Simulation summary

## tetragonal Ga3NbTi4 in I4/mmm, No. 139
r2SCAN results
reflectivity R(λ = 589 nm): 55.48 %
589 nm refractive index: 3.731
extinction coefficient k at 589 nm: 3.337
193 nm refractive index: 1.361
extinction coefficient k at 193 nm: 2.471

## rhombohedral BaC2CoO6 in R-3m, No. 166, ISPIN = 1
r2SCAN results
a: 4.937 Å
c: 16.58 Å
crystal density: 4.503 g/cm^3
mean NN distance: 1.521 Å

## monoclinic MoPt2Te8V in P2, No. 3
MS-B86bl results
remark: doubtful
density of states within about 0.4 eV of the Fermi energy: 0.352 states/eV per atom
spin polarization around the Fermi energy: -10.01 %
highest spin moment of any atom: 1.677 μ_B

## rhombohedral Pt3Rh3Ti2 in R-3m, No. 166
PET-OMat-S (machine-learned potential) results
lowest zone-center optical phonon frequency (negative if imaginary): 82.47 1/cm

## orthorhombic Fe2Mn3Ni2 in Imm2, No. 44, at 5 GPa
HSE06 results
total magnetic moment per atom: 2.58 μB per atom

## orthorhombic CoPbPtU2 in Pmc2_1, No. 26
PBEsol results
crystal density: 15.77 g/cm^3
mean NN distance: 2.723 Å
a: 3.362 Å
unit-cell edge length b: 7.586 Å
c: 7.739 Å
average nearest-neighbor distance at the 14-coordinate Pb site: 3.231 Å

## monoclinic CuPS3 in C2/m, No. 12, C2/m-ordered, unlike-pair fraction 43%
PBEsol results
density of states within about 0.4 eV of the Fermi energy: 0.362 states/eV per atom
energy per atom referenced to the C2/m-ordered phase with 57% unlike pairs: 178 meV/atom

## perovskite O3RbU
r2SCANh results
theoretical E_gap: 2.61 eV

## hexagonal Ag3Ni2Y3 in P-62m, No. 189, +2% equibiaxial strain in (0001)
MS1 results
remark: doubtful: the average over energy may be far from the value at the Fermi level itself, and can even change the other way
density of states within about 0.2 eV of the Fermi energy: 0.724 states/eV per atom

## hexagonal GeNi3SiTi in P-6m2, No. 187
PBEsol results
density of states within about 0.2 eV of the Fermi energy: 0.712 states/eV per atom

## cubic IrRh3 in Pm-3m, No. 221
PBEsol+DMFT results
maximum long-time d-shell magnetic moment in the paramagnetic phase: 0.110 μ_B
largest instantaneous d-electron local moment: 1.310 μ_B
mass enhancement m*/m: 1.153

## triclinic As2GeMg2P2Si in P1, No. 1, P1-ordered, unlike-pair fraction 58%
HSE06 results
ΔEf: -0.41 eV/atom

## monoclinic B8MnV5 in C2, No. 5, -1% equibiaxial strain in (100)
r2SCAN results
remark: doubtful
total magnetic moment per atom: 0.17 μB per atom

## tetragonal Cr2Si2Y in I4/mmm, No. 139, +1% equibiaxial strain in (001)
r2SCAN results
total magnetic moment per atom: 0.00 μB per atom

## monoclinic FOP in P2_1, No. 4, +3.6% axial strain in the [001] direction
revM06 results
remark: doubtful: the cell may not be fully relaxed
theoretical E_gap: 7.24 eV

## rhombohedral CdI6K2Sn in R3, No. 146, -2% equibiaxial strain in (0001)
HSE06 results
V/N: 42.7 Å³/atom

## monoclinic Pd5Ru in C2/m, No. 12, +0.8% axial strain in the [100] direction
PBEsol results
density of states within about 0.2 eV of the Fermi energy: 1.615 states/eV per atom
elastic strain energy: 0.659 meV/atom
longitudinal stress in uniaxial tension (+) or compression (−): 1.825 GPa

## orthorhombic Hg2SeTe in I2_12_12_1, No. 24
PBEsol results
energy per atom referenced to the P-4m2-ordered phase with 33% unlike pairs: -2.076 meV/atom

## cubic Ir7Ta in Fm-3m, No. 225
GFN1-xTB (tight binding) results
vL (polycrystal): 4.534 km s⁻¹
isotropic aggregate VS: 2.680 km s⁻¹
Debye temperature from elastic constants: 360.6 K

## hexagonal FeS in P6_3/mmc, No. 194
r2SCAN+SOC results
density of states within about 0.2 eV of the Fermi energy: 0.818 states/eV per atom

## rhombohedral O8Sr3Ta2 in R-3m, No. 166, -1% axial strain in the [1-100] direction
PBEsol results
remark: doubtful: the cells may differ in a second way, such as a distortion that only some of them made, so their differences needn't come from the stated change
theoretical E_gap: 4.10 eV

## Sn2Te3 in P1, +1% biaxial strain in the (001) plane, other dimensions held
PBEsol results
elastic strain energy: 1.136 meV/atom
mean biaxial stress (tension positive): 0.595 GPa

## Ba2TcO4 in I4/mmm
r2SCAN results
reflectivity R(λ = 589 nm): 5.656 %
589 nm refractive index: 1.620
extinction coefficient k at 589 nm: 0.061
193 nm refractive index: 2.501
extinction coefficient k at 193 nm: 0.692

## trigonal AlIn3P2Sb2 in P3m1, No. 156, -1% equibiaxial strain in (10-10)
LAK results
elastic strain energy: 1.915 meV/atom
mean biaxial stress (tension positive): -1.018 GPa